First-principles data

Task: estimate the r2SCAN+rVV10//rev-vdW-DF2 result for HBr decomposition (HBr* → Br* + H*) over N-modified Mo(110) with 8.0 N adatoms per nm² (surface cell area 1.12 nm²) (remark: the same calculation in rev-vdW-DF2 missed its lab check on clean surfaces' barriers; the layer rearranges into a higher form than its reference, and a lower one may exist; the barrier may be far too high, as the top wasn't joined to the reactant; no saddle, as the path falls straight to the products).
Answer: energy of the proposed path's top above the adsorbed reactant 0.47 eV and energy of the proposed path's top above the separately adsorbed products 1.92 eV

Task: estimate the r2SCAN+rVV10//rev-vdW-DF2 result for SiClN(C(CH3)(NCH(CH3)2))(CH(CH3)2)* → iPr-amd* + SiCl* on the Co/Si-terminated CoSi2(110) surface (iPr-amd: N,N'-diisopropylacetamidinate) (remark: the same calculation in rev-vdW-DF2 missed its lab check; no saddle, as the path falls straight to the products).
Answer: energy of the proposed path's top above the adsorbed reactant 0.38 eV

Task: estimate the optB88-vdW//rev-vdW-DF2 result for the surface reaction CH3C(O)NCH_ads → CH3C(O)NC_ads + H_ads on single-crystal Ir(111) (remark: the same calculation in rev-vdW-DF2 missed its lab check; no saddle, as the path falls straight to the products).
Answer: energy of the proposed path's top above the adsorbed reactant 0.54 eV

Q: What does RPBE//rev-vdW-DF2 give for H loss from SiH2* to give SiH* and H* on the Si-terminated (10-11) facet of hexagonal-phase MoSi2 (remark: no saddle was found on the path)?
A: The energy of the proposed path's top above the adsorbed reactant is 0.00 eV.

Q: What does r2SCAN+rVV10//rev-vdW-DF2 give for the reaction Al(CH3CH(CH2)CH3)3Br* → Al(CH3CH(CH2)CH3)2Br* + CH3CH(CH2)CH3* on Al-terminated γ-TiAl(110) (remark: the same calculation in rev-vdW-DF2 missed its lab check; no saddle was found on the path; the slab's lower magnetic state isn't used)?
A: The energy of the proposed path's top above the adsorbed reactant is 0.55 eV.

Q: What does r2SCAN+rVV10//rev-vdW-DF2 give for the reaction Rh(CH2CHCH2)(CH2CHCH)* → Rh(CH2CHCH2)* + CH2CHCH* on Al/Rh-terminated RhAl(110) (remark: the same calculation in rev-vdW-DF2 missed its lab check; no saddle, as the path falls straight to the products)?
A: The energy of the proposed path's top above the adsorbed reactant is 1.12 eV.

Q: What does optB88-vdW//rev-vdW-DF2 give for the reaction Rh(Me-amd)(CO)2* → Rh(CO)2* + Me-amd* on Si-terminated MnP-type RhSi(011) (axes b < a < c) (Me-amd: N,N'-dimethylacetamidinate) (remark: the same calculation in rev-vdW-DF2 missed its lab check; no saddle, as the path falls straight to the products; the top lies below the separated reactants or products)?
A: The energy of the proposed path's top above the adsorbed reactant is -0.02 eV and the energy of the proposed path's top relative to the gas-phase reactant is -3.63 eV.

Q: What does RPBE//rev-vdW-DF2 give for the reaction Al(CH3CH(CH2)CH3)3* → Al(CH3CH(CH2)CH3)2* + CH3CH(CH2)CH3* on Al-terminated θ-CuAl2(001) precovered with 15.9 Al per nm² (surface cell area 1.83 nm²) (remark: the surface itself rearranges; a bond is so stretched that an adsorbate may be little more than its pieces; an adsorbed state may be short-lived; no saddle was found on the path; the reactant is unbound in this method, so this means little; the top lies below the separated reactants or products)?
A: The energy of the proposed path's top above the adsorbed reactant is -0.05 eV.

Q: What does optB88-vdW//rev-vdW-DF2 give for the dissociation of adsorbed W(CH3)2 into adsorbed W(CH3) and CH3 on the Si-terminated (112) surface of tetragonal WSi2 (remark: the same calculation in rev-vdW-DF2 missed its lab check; no saddle, as the path falls straight to the products; the top lies below the separated reactants or products)?
A: The energy of the proposed path's top above the adsorbed reactant is -0.14 eV.

Q: What does r2SCAN+rVV10//rev-vdW-DF2 give for the reaction RhCp(CO)2* → Rh(CO)2* + (Cp)* on Rh(211) (remark: the same calculation in rev-vdW-DF2 missed its lab check; a bond is so stretched that an adsorbate may be little more than its pieces; it probably has a faster way to split; no saddle was found on the path; the slab's lower magnetic state isn't used)?
A: The energy of the proposed path's top above the adsorbed reactant is 0.36 eV.

Q: What does rev-vdW-DF2 give for breakdown of CCHCCHC* into CCHC* and CHC* on an Ru(0001) surface carrying a preadsorbed O layer of 9.8 atoms per nm² (surface cell area 1.02 nm²) (remark: this method missed its lab check on clean surfaces' barriers; the layer rearranges into a higher form than its reference, and a lower one may exist; no saddle was found on the path)?
A: The energy of the proposed path's top above the adsorbed reactant is 1.74 eV, the energy of the proposed path's top above the separately adsorbed products is 1.12 eV and the energy of the proposed path's top less that on the clean surface, both relative to the gas is 2.51 eV.

Task: estimate the rev-vdW-DF2 result for the surface reaction SiClI2(a) → SiClI(a) + I(a) on the Si termination of TiSi(210) (unit cell axes b < c < a) (remark: this method missed its lab check; no saddle, as the path falls straight to the products; the top lies below the separated reactants or products).
Answer: energy of the proposed path's top above the adsorbed reactant -0.09 eV

Task: estimate the optB88-vdW//rev-vdW-DF2 result for the reaction cyclo[CH(SiI)CHCHCHCH]* → cyclo[CH(Si)CHCHCHCH]* + I* on Si-terminated C54-TiSi2(111) (remark: the same calculation in rev-vdW-DF2 missed its lab check; no saddle, as the path falls straight to the products).
Answer: energy of the proposed path's top above the adsorbed reactant 0.33 eV

Task: estimate the RPBE//rev-vdW-DF2 result for the dissociation of adsorbed Ta(CH3) into adsorbed Ta and adsorbed CH3 on the Si-terminated TaSi2(10-12) surface (remark: an earlier saddle may be higher; no saddle, and the path may rise further; the top lies below the separated reactants or products).
Answer: energy of the proposed path's top above the adsorbed reactant 0.52 eV

Q: What does rev-vdW-DF2 give for the reaction AlCpCl* → AlCl* + (Cp)* on Al-terminated RuAl(100) (remark: this method missed its lab check; no saddle, and the path may rise further)?
A: The energy of the proposed path's top above the adsorbed reactant is 0.30 eV.

Q: What does r2SCAN+rVV10//rev-vdW-DF2 give for the elementary step *Mo(N(CH3)2)4 → *Mo(N(CH3)2)3 + *N(CH3)2 over the Si-terminated Mo3Si (110) facet (remark: the same calculation in rev-vdW-DF2 missed its lab check; an adsorbed state has a lower form, perhaps behind a barrier; no saddle was found on the path)?
A: The energy of the proposed path's top above the adsorbed reactant is 0.24 eV.

Task: estimate the optB88-vdW//rev-vdW-DF2 result for the reaction O2* → 2 O* on N/Ti-terminated TiN(100) (remark: the same calculation in rev-vdW-DF2 missed its lab check; no saddle was found on the path).
Answer: energy of the proposed path's top above the adsorbed reactant 0.01 eV and energy of the proposed path's top relative to the gas-phase reactant -3.19 eV

Q: What does rev-vdW-DF2 give for the reaction Al(C2H5)3Br* → Al(C2H5)3* + Br* on Al/Sc-terminated Al3Sc(111) (remark: this method missed its lab check; no saddle was found on the path)?
A: The energy of the proposed path's top above the adsorbed reactant is 0.02 eV.

Task: estimate the r2SCAN+rVV10//rev-vdW-DF2 result for the reaction Al(C2H5)2Br* → Al(C2H5)Br* + C2H5* on Al-terminated Al3Ta(110) (remark: the same calculation in rev-vdW-DF2 missed its lab check; no saddle was found on the path; the top lies below the separated reactants or products).
Answer: energy of the proposed path's top above the adsorbed reactant 0.09 eV and energy of the proposed path's top relative to the gas-phase reactant -1.80 eV

Q: What does rev-vdW-DF2 give for the reaction Ta(N(CH3)2)4(NH)* → Ta(N(CH3)2)4* + NH* on N-terminated ε-TaN(10-11) (remark: this method missed its lab check; no saddle was found on the path)?
A: The energy of the proposed path's top above the adsorbed reactant is 0.47 eV.

Task: estimate the RPBE//rev-vdW-DF2 result for Mo(NH3)F* → Mo(NH2)(HF)* on the Mo/N-terminated β-Mo2N(001) surface (remark: probably too high; no saddle, and the path may rise further).
Answer: energy of the proposed path's top above the adsorbed reactant 1.63 eV

Task: estimate the rev-vdW-DF2 result for the reaction CoH(PF3)2* → CoH(PF3)* + PF3* on Al/Co-terminated CoAl(110) (remark: this method missed its lab check; the program warned about an electronic state; no saddle, as the path falls straight to the products; the top lies below the separated reactants or products).
Answer: energy of the proposed path's top above the adsorbed reactant -0.04 eV

Task: estimate the r2SCAN+rVV10//rev-vdW-DF2 result for AlBr2I_ads → AlBr2_ads + I_ads on aluminum-terminated Al3Ti(110) (remark: the same calculation in rev-vdW-DF2 missed its lab check; no saddle was found on the path).
Answer: energy of the proposed path's top above the adsorbed reactant 0.04 eV and energy of the proposed path's top relative to the gas-phase reactant -2.30 eV

Q: What does optB88-vdW//rev-vdW-DF2 give for the elementary step SiHI2* → SiHI* + I* on the Ni-terminated (100) surface of δ-Ni2Si (axes b < a < c) (remark: the same calculation in rev-vdW-DF2 missed its lab check; no saddle was found on the path; further bonds break past the saddle)?
A: The energy of the proposed path's top above the adsorbed reactant is 0.00 eV.